Computed values

| crystal | space group | system | functional | remark | result |
|---|---|---|---|---|---|
| baddeleyite (zirconium(IV) oxide) | - | Y(Zr)–H(i) complex, charge -1, spin 1/2, about C1 symmetry, nucleus: Zr with 7 O at 2.14 to 2.26 Å and 1 H at 2.35 Å, with the most spin | hybrid DFT (HSE06) | not checked against measurements; this charge is never the stable one; the sign means little, as η is near 1 | quadrupole coupling eQVzz/h of ⁹¹Zr 10.9 MHz; field-gradient asymmetry η 0.90 |
| HfZrO4 (hafnium zirconate) | #7 | W(Hf)–Vac(O) complex, polar orthorhombic phase, Hf and Zr in alternate (001) planes, charge -1, spin 1/2, on the O site with 1 Hf and 2 Zr at a mean 2.11 Å, about C1 symmetry, nucleus: Zr with 7 O at 2.03 to 2.32 Å, 3.44 Å from the atom with the most spin | r²SCAN on HSE06 geometries | not checked against measurements; this charge is never the stable one; the ground state is unsure | quadrupole coupling eQVzz/h of ⁹¹Zr -25.2 MHz |